Calculated properties

Compound, Symmetry, System, Theory, Remark, Refr. index, Birefringence Δn, lab value
chalcopyrite copper gallium sulfide, I-42d, at the r2SCAN geometry, "r2SCAN with independent particles and G0W0's gap, at 589 nm", -, 2.81, 0.0153, "refractive index = 2.67 (chalcopyrite), size of the birefringence = 0.0057 (ne < no)"
cubic ceria, -, at the r2SCAN geometry, "r2SCAN with independent particles and G0W0's gap, at 589 nm", -, 2.61, 0.000, "refractive index = 2.2 (fluorite, infrared)"
copper indium telluride, I-42d, structure relaxed with r2SCAN+rVV10, r2SCAN+rVV10 with independent particles and G0W0's gap, at long wavelengths, 3.23, 0.0851, "refractive index = 3.05 (300 K, long-wavelength limit)"